First-principles data

Q: What does DFT (r2SCAN) give for barium zincate (space group P3121)?
A: The electronic contribution to the dielectric constant is 3.88, the minimum optical phonon frequency at q = 0 is 76 cm^-1 and the top of the phonon spectrum at Γ with the LO–TO correction applied is 630 cm^-1.

Task: estimate the Boltzmann equation in r²SCAN result for LiCu2VS4 (space group P-42m) (temperature: 300).
Answer: average lattice thermal conductivity at 300 K from the Boltzmann transport equation with r2SCAN 8.24 W m⁻¹ K⁻¹, lowest directional κL at 300 K (r2SCAN) 4.06 W m⁻¹ K⁻¹, maximum-to-minimum directional phonon thermal conductivity ratio at 300 K from the r²SCAN functional 2.5, mean relative phonon linewidth at 300 K (r2SCAN) 1.9 % and r2SCAN BTE coherent share of κ_lat at 300 K 1 %

Q: What does r²SCAN, of the electrons alone, at long wavelengths give for Rb3(CO3)F (space group R-3c)?
A: The refractive index is 1.508 and the n_max − n_min is 0.080.

Q: What does strained cells' stresses (r²SCAN+D4) give for PtI2 (space group C2/m) (temperature: 300, carriers: electrons, doping: 19)?
A: The longitudinal elastic constant supplied to AMSET is 26 GPa.